Simulation summary

transition-state theory on optB88-vdW//r2SCAN+rVV10 predicts that MoCl5 adsorbed on a full inhibitor layer of butyltrihydroxysilane (bound by Si(nBu)(OH)3 + H* → SiC4H11O2* + H2O; 2.8 per nm²), less one molecule per cell, on a-SiO2 (4.1 OH/nm²) (1.45 nm² periodic slab, gas held at 10 Pa) (remark: not checked against measurements; one patch of a glass that a learned potential made; the slab has a lower form; with estimated vibrations) has a log10 θ_mol,eq (fractional, non-reactive) at 400 °C of -3.3. transition-state theory on rev-vdW-DF2//r2SCAN+rVV10 predicts that (cyclopentadienyl)tris(dimethylamido)hafnium adsorbed on OH-terminated a-WO3 (4.1 OH/nm²) as a model for tungsten native oxide (1.46 nm² periodic slab, gas held at 10 Pa) (remark: not checked against measurements; one patch of a glass that a learned potential made) has a log10 θ_mol,eq (fractional, non-reactive) at 250 °C of -4.9. transition-state theory on rev-vdW-DF2//r2SCAN+rVV10 predicts that bis(cyclopentadienyl)ruthenium adsorbed on a full inhibitor layer of ethanol (bound by EtOH → C2H5O* + ½ H2; 5.7 per nm²), less one molecule per cell, on clean Ru(0001) (1.57 nm² periodic slab, gas held at 10 Pa) (remark: not checked against measurements; with estimated vibrations) has a log10 θ_mol,eq (fractional, non-reactive) at 250 °C of -8.0. transition-state theory on rev-vdW-DF2//r2SCAN+rVV10 gives dichlorobis(cyclopentadienyl)hafnium adsorbed on amorphous MoO3 with 4.1 OH per nm² (a model of molybdenum's native oxide) (1.46 nm² cell, gas at 10 Pa) (remark: not checked against measurements; one patch of a glass that a learned potential made) a log10 θ_mol,eq (fractional, non-reactive) at 250 °C of -6.9. transition-state theory on rev-vdW-DF2//r2SCAN+rVV10 predicts that bis(cyclopentadienyl)dimethylhafnium adsorbed on a full inhibitor layer of acetylacetone (enol) (bound by Hacac → C5H7O2* + ½ H2; 2.7 per nm²) on clean W(110) (1.48 nm² periodic slab, gas held at 10 Pa) (remark: not checked against measurements; with estimated vibrations) has a log10 θ_mol,eq (fractional, non-reactive) at 250 °C of -9.4. transition-state theory on rev-vdW-DF2//r2SCAN+rVV10 gives MoO2Cl2 adsorbed on a full inhibitor layer of (dimethylamino)trimethylsilane (bound by SiMe3(NMe2) → SiC5H14N* + ½ H2; 2.0 per nm²), less one molecule per cell, on clean Mo(110) (1.54 nm² periodic slab, gas held at 10 Pa) (remark: not checked against measurements; with estimated vibrations) a log10 θ_mol,eq (fractional, non-reactive) at 400 °C of 0.0. transition-state theory on r2SCAN+rVV10 predicts that bis(tert-butylimido)bis(dimethylamido)molybdenum adsorbed on a-Ta2O5 (4.7 OH/nm²) (1.27 nm² periodic slab, gas held at 10 Pa) (remark: not checked against measurements; a lower, reacted state exists; crowded by its periodic images; one patch of a glass that a learned potential made; the slab has a lower form) has a log10 θ_mol,eq (fractional, non-reactive) at 250 °C of -0.7. transition-state theory on rev-vdW-DF2//r2SCAN+rVV10 gives MoCl5 adsorbed on a full inhibitor layer of acetylacetone (enol) (bound by Hacac + OH* → C5H7O2* + H2O; 2.8 per nm²), less one molecule per cell, on Cu2O(100) with 5.6 bridging OH per nm² (a model of copper's native oxide) (1.43 nm² cell, gas at 10 Pa) (remark: not checked against measurements; with estimated vibrations) a log10 θ_mol,eq (fractional, non-reactive) at 400 °C of -0.1.